Calculated properties

Q: What does DFT (r2SCAN) give for a neutral interstitial C atom (C_i) in La5Pb3Se in P6_3/mcm, No. 193 (periodic cell with 36 atoms)?
A: The density of states within about 0.4 eV of the Fermi level is 0.531 states/eV per atom.

Task: estimate the BEEF-vdW result for CGe3 in Pmmn, No. 59.
Answer: density of states within about 0.4 eV of the Fermi level 0.076 states/eV per atom

Q: What does BEEF-vdW give for a neutral vacant Ge site (Va_Ge) in Zr4GaGeC2 in P-6m2, No. 187 (periodic cell with 32 atoms)?
A: The density of states within about 0.4 eV of the Fermi level is 0.424 states/eV per atom.

Q: What does r2SCAN+SOC give for a neutral S-on-P antisite defect (S_P) in Sc4Sb2PS in P2/m, No. 10 (periodic cell with 32 atoms)?
A: The density of states within about 0.4 eV of the Fermi level is 0.372 states/eV per atom.

Q: What does DFT (LDA) give for CuGaGe in F-43m, No. 216 (remark: doubtful)?
A: The density of states within about 0.4 eV of the Fermi level is 0.327 states/eV per atom.

Task: estimate the DFT (r2SCAN) result for a neutral vacant Ru site (Va_Ru) in MnRu2As in Fm-3m, No. 225 (periodic cell with 32 atoms).
Answer: density of states within about 0.4 eV of the Fermi level 0.487 states/eV per atom, spin polarisation near the Fermi level 81.38 %, net spin moment of the cell 30.25 μB and largest spin moment on one atom 3.776 μB

Q: What does DFT (r2SCAN) give for Zn substituting for Tl in TlTe in C2/c (1 in 16) (remark: doubtful)?
A: The density of states within about 0.4 eV of the Fermi level is 0.179 states/eV per atom.

Task: estimate the DFT (r2SCAN) result for a neutral Ta-on-Nb antisite defect (Ta_Nb) in TiTaNb2Co8 in P-4m2, No. 115 (periodic cell with 24 atoms).
Answer: density of states within about 0.4 eV of the Fermi level 1.085 states/eV per atom, spin polarisation near the Fermi level 1.18 %, net spin moment of the cell 23.4 μB and largest spin moment on one atom 1.571 μB

Q: What does BLYP give for CrIr3 in Pm-3m, No. 221?
A: The density of states within about 0.4 eV of the Fermi level is 0.781 states/eV per atom, the spin polarisation near the Fermi level is 34.52 % and the largest spin moment on one atom is 1.671 μB.

Task: estimate the DFT (r2SCAN) result for Re at the In position (Re_In) in rock-salt indium monoselenide (site fraction 1/16).
Answer: density of states within about 0.4 eV of the Fermi level 0.370 states/eV per atom

Task: estimate the DFT (r2SCAN) result for Hg at the Ga position (Hg_Ga) (next to 8 Ga and 4 La) in LaScGa6 in P4/mmm, No. 123 (site fraction 1/24).
Answer: density of states within about 0.4 eV of the Fermi level 0.420 states/eV per atom

Task: estimate the DFT (PBEsol) result for As at the Si position (As_Si) in Zr2Si2TeSe in P4mm, No. 99 (site fraction 1/8) (remark: doubtful: it relaxed to a cell whose proportions differ from the given one's by over 8%).
Answer: density of states within about 0.4 eV of the Fermi level 0.267 states/eV per atom

Task: estimate the DFT (PBEsol) result for a neutral Au vacancy (site 2 of 3) in Ca2Au4Ga3Sn in P-4m2 (30-atom cell) (remark: doubtful: it relaxed to a cell whose proportions differ from the given one's by over 8%).
Answer: density of states within about 0.4 eV of the Fermi level 0.427 states/eV per atom

Q: What does HSEsol give for a neutral Au vacancy in Mg3Y3Au2Cu in P31m (27-atom cell)?
A: The density of states within about 0.4 eV of the Fermi level is 0.625 states/eV per atom.

Q: What does rVV10 give for I substituting for Te (site 1 of 5) in Hf3ZrSe3Te5 in P3m1 (1 in 20)?
A: The density of states within about 0.4 eV of the Fermi level is 0.297 states/eV per atom.

Q: What does hybrid DFT (HSE06) give for Sc2Ni3Si in P63/mmc?
A: The density of states within about 0.4 eV of the Fermi level is 0.394 states/eV per atom.

Task: estimate the DFT (r2SCAN) result for RuCu8Al3 in P3m1.
Answer: density of states within about 0.4 eV of the Fermi level 0.346 states/eV per atom

Q: What does DFT (PBEsol) give for TeSe in P2_12_12_1, No. 19 (remark: doubtful)?
A: The density of states within about 0.4 eV of the Fermi level is 0.403 states/eV per atom.

Q: What does HISS give for RhCo3 in Pm-3m?
A: The density of states within about 0.4 eV of the Fermi level is 0.401 states/eV per atom, the spin polarisation near the Fermi level is -43.81 % and the largest spin moment on one atom is 2.096 μB.

Q: What does hybrid DFT (HSE06) give for Pb at the Al position (Pb_Al) in CsCl-type IrAl (with 6.25% lead)?
A: The density of states within about 0.4 eV of the Fermi level is 0.365 states/eV per atom.

Task: estimate the DFT (r2SCAN) result for WAl5 in P-1.
Answer: density of states within about 0.4 eV of the Fermi level 0.247 states/eV per atom

Q: What does hybrid DFT (HSE06) give for a neutral Al-on-Mo antisite in MoAl12 in Im-3 (52-atom cell)?
A: The density of states within about 0.4 eV of the Fermi level is 0.251 states/eV per atom.

Q: What does BLYP give for Hg at the Ga position (Hg_Ga) in Sc3NiGa2Al3 in P31m, No. 157 (site fraction 1/6)?
A: The density of states within about 0.4 eV of the Fermi level is 0.361 states/eV per atom.

Q: What does hybrid DFT (HSE06) give for a neutral Au vacancy (site 3 of 4) in Au3CuSn4 in P-3m1 (48-atom cell)?
A: The density of states within about 0.4 eV of the Fermi level is 0.314 states/eV per atom.

Task: estimate the DFT (r2SCAN) result for a neutral Zn vacancy (next to 2 Zn) in Sr3Zn3Al in P-1 (28-atom cell).
Answer: density of states within about 0.4 eV of the Fermi level 0.662 states/eV per atom

Q: What does r2SCAN+D3(BJ) give for O at the S position (O_S) (next to 1 Cd and 3 Mo) in Chevrel phase Mo6CdS8 (site fraction 1/16)?
A: The density of states within about 0.4 eV of the Fermi level is 0.525 states/eV per atom.

Q: What does r2SCAN+rVV10+SOC give for C substituting for B in Pt3B2 in R-3c (1 in 16)?
A: The density of states within about 0.4 eV of the Fermi level is 0.164 states/eV per atom.

Q: What does rev-vdW-DF2 give for Au at the Ni position (Au_Ni) in NiSi2 (nickel disilicide) in I4/mmm, No. 139 (12.5% Au doping, -0.75% biaxial strain in the (001) plane)?
A: The density of states within about 0.4 eV of the Fermi level is 0.309 states/eV per atom.

Task: estimate the DFT (r2SCAN) result for a neutral vacant Ge site (Va_Ge) (site 4 of 5) in Ge5Si5C2 in P1, No. 1 (periodic cell with 24 atoms).
Answer: density of states within about 0.4 eV of the Fermi level 0.186 states/eV per atom

Task: estimate the hybrid DFT (HSE06) result for TaWMo3N5 in P3m1, No. 156.
Answer: density of states within about 0.4 eV of the Fermi level 0.396 states/eV per atom

Task: estimate the HISS result for Ba2Pd4AuSn3 in P-4m2, No. 115.
Answer: density of states within about 0.4 eV of the Fermi level 0.420 states/eV per atom

Q: What does hybrid DFT (HSE06) give for a neutral vacant Ag site (Va_Ag) (site 2 of 2) in Ag2SnSb in P2_1/m, No. 11 (periodic cell with 32 atoms)?
A: The density of states within about 0.4 eV of the Fermi level is 0.319 states/eV per atom.